Calculated properties

bare monoclinic ZrO2(001), Cl atom (bonded to 2 Zr of the surface) of reacted SiMe3Cl (split into C3H9Si (on O) and Cl (on Zr)), coverage 0.93 per nm² / PBEsol ΔSCF on r2SCAN+rVV10 geometries (remark: not checked against measurements; the surface is metastable, as it has a lower form; other products may be lower) / Cl 2p3/2 XPS chemical shift from Cl bound to Si in gas-phase chlorotrimethylsilane (TMSCl): -1.18 eV
VSi2 (space group P6222), free-standing 0.61 nm diameter [0001] nanowire, 15 atoms per repeat, as V5Si10, 300 K, current along the wire / PBEsol on rescaled r2SCAN geometries (remark: not checked against measurements; partly reconstructed from the ideal cut; functionals differ widely on its moments; its moments gain little, and may vanish with more k-points) / ballistic conductance G with a rigid -0.2 eV shift of the Fermi level: 1.42 G₀ / ballistic conductance G with a rigid -0.1 eV shift of the Fermi level: 1.63 G₀ / ballistic conductance G with a rigid +0.1 eV shift of the Fermi level: 1.73 G₀ / ballistic conductance G with a rigid +0.2 eV shift of the Fermi level: 1.82 G₀
adsorbate-free In$_{2}$O$_{3}$(111) in the bixbyite structure, F atom (in F5W; bonded to W, and to In of the surface; one of 2 alike) of reacted WF6 (split into F5W (on In and O) and F (on In)), at a coverage of 0.56/nm² / r2SCAN on r2SCAN+rVV10 geometries (remark: other products may be lower) / ground-state QTAIM charge of F: -0.70 e / net Bader charge of the core-ionized fluorine atom, core-hole charge included: 0.00 e / increase in the adsorbate's Bader electron population with the core hole (an overestimate of the charge transfer): 0.20
clean (0001) facet of hexagonal La$_{2}$O$_{3}$, band of the antisymmetric deformation of CH3 bonded to Si (6 modes per cell) at the reacting site after the step SiMe3(NMe2) → SiMe3* + NMe2*, A$_{cell}$ = 1.2 nm² / DFT-PBEsol (remark: not checked against measurements; the product may have lower forms; rough, from few k-points) / in-plane infrared intensity I$_{x}$ + I$_{y}$ per cell: 29 km/mol
(111) face of bare rhodium, ordered monolayer of the thiol C11H22S (R-SH → RS* + ½ H2, R = undec-10-enyl), grafting density 4.6 molecules/nm², 2 per simulation cell / r2SCAN+rVV10 on rev-vdW-DF2 geometries (remark: this kind of calculation missed its lab check; such changes were mostly too negative) / change in work function after coating (Δφ): -1.35 eV
cubic Mo$_{3}$Al (space group #223), substitutional gold impurity at the molybdenum site (Au$_{\mathrm{Mo}}$) / DFT-r2SCAN / net Bader charge of gold: -1.60 e / μ(Au): 0 μ_B / relaxation volume ΔV$_{rel}$: 3.5 Å3 / shortest Au-Mo interatomic distance: 2.61 Å / shortest Au-Al interatomic distance: 2.75 Å
product-side complex in the gas-phase protolytic ligand exchange TiHBr$_{3}$ + H$_{2}$ → TiH$_{2}$Br$_{2}$ + HBr, spin singlet / ωB97M-V//ωB97X-D3(BJ) (remark: not checked against measurements) / enthalpy minus the summed enthalpies of the isolated reactants, all at 298 K: 147.1 kJ/mol
initially bare Ge(100), with buckled dimers (p(2×2)), after adsorbing 9.4 Cl per nm², reaction Cl(g) → Cl(surface), 1.28 nm² cell / rev-vdW-DF2//r2SCAN+rVV10 (remark: r2SCAN+rVV10 missed its lab check on metals; a rebuilt layer, which a real surface needn't reach) / mean differential reaction energy over the range from zero to this coverage: -3.11 eV
HfSiO4 (space group I41/amd), Ni on Hf's site / r2SCAN with HSE06 band edges (remark: such peaks were too low in GaN; this method missed its lab check on levels) / peak photon energy emitted if electron capture by the -1 charge state is radiative: 4.30 eV
an As vacancy with added F near the interface of Al2O3 on cation-terminated In0.5Ga0.5As(001), 2.0 Å into the In0.5Ga0.5As from interface 1, the upper cation-terminated (001) face of In0.5Ga0.5As against Al2O3 / DFT-r2SCAN (remark: one site in one model; includes a wider rearrangement of the stack; not checked against measurements) / E$_{b}$(F) at constant q = 0 (vs. free F atom, E$_{b}$ > 0 means bound): 4.98 eV / E$_{b}$(F) at constant q = -1 (vs. free F atom, E$_{b}$ > 0 means bound): 4.28 eV / E$_{b}$(F) at constant q = -2 (vs. free F atom, E$_{b}$ > 0 means bound): 5.13 eV / E$_{b}$ vs. free F atom (E$_{F}$ = E$_{V}$ of In$_{0.5}$Ga$_{0.5}$As, positive when bound): 4.54 eV / binding energy relative to an isolated F atom with the Fermi level at midgap of In$_{0.5}$Ga$_{0.5}$As (positive = bound): 4.64 eV / E$_{b}$ vs. free F atom (E$_{F}$ = E$_{c}$ of In$_{0.5}$Ga$_{0.5}$As, > 0 if bound): 4.74 eV
the reaction Ni(iPr-amd)2* → Ni(CH3CH(CH3)NC(CH2)NCH(CH3)CH3)(iPr-amd)* + H* on Ni/Si-terminated NiSi(111) precovered with 3.9 CH3 per nm², 1.54 nm² cell, iPr-amd: N,N'-diisopropylacetamidinate / r2SCAN+rVV10//rev-vdW-DF2 (remark: the same calculation in rev-vdW-DF2 missed its lab check on clean surfaces' barriers; the surface itself rearranges; the layer rearranges into a higher form than its reference, and a lower one may exist; the clean surface was searched harder than the layer; it binds differently on the clean surface) / ΔE$_{TS}$ relative to the clean surface (gas-phase reference for both): 2.78 eV
α-cristobalite SiO2(101) with 4.9 single silanols per nm², band of the bend of CH bonded to two C and O (mixed with the umbrella of CH3 bonded to C; 6 modes per cell) at the reacting site after the step O-H* + Hf(OiPr)4 → O-Hf(OiPr)3* + iPrOH, 1.6 nm² cell / r2SCAN+rVV10 (remark: not checked against measurements; the product may have lower forms) / IR intensity per cell with the field normal to the surface: 5.7 km/mol
gaseous InH(NH2), name: amidohydridoindium / binary-encounter-Bethe (BEB) theory on G0W0 levels//ωB97X-D3(BJ) (remark: not checked against measurements) / ionization rate constant K$_{iz}$ for Maxwellian electrons at T$_{e}$ = 2 eV: 5.5e-16 m³/s / ionization rate constant K$_{iz}$ for Maxwellian electrons at T$_{e}$ = 3 eV: 3.2e-15 m³/s / ionization rate constant K$_{iz}$ for Maxwellian electrons at T$_{e}$ = 5 eV: 1.6e-14 m³/s / ionization rate constant K$_{iz}$ for Maxwellian electrons at T$_{e}$ = 10 eV: 6.5e-14 m³/s
one excess Pb atom in hydrogenated a-SiN at 20 at.% H, q = +2, average of the lowest-energy sites of the cells / DFT-r2SCAN (remark: this method missed its lab check; the glass is a bond-switching model; the guest binds to a flaw of the glass in some cells) / separation of the lead atom from its closest neighbor: 2.42 Å
cubic Y2O3 (space group Ia-3), N on O's site next to a vacancy of Y, charge +1, spin 1/2, on the Y site with 6 O at a mean 2.28 Å, about C1 symmetry, nucleus: Y with 6 O at 2.22 to 2.44 Å and 1 N at 2.94 Å, 2.94 Å from the atom with the most spin / PBEsol on HSE06 geometries / integrated spin magnetization in the atom's Voronoi volume: 0.012 electrons
gas-phase dissociative ionization e⁻ + PtF(acac) → Pt(acac)⁺ + F + 2 e⁻, acac: acetylacetonato / B2GP-PLYP-D3(BJ)//ωB97X-D3(BJ) (remark: not checked against measurements) / thermochemical threshold at 0 K: 11.39 eV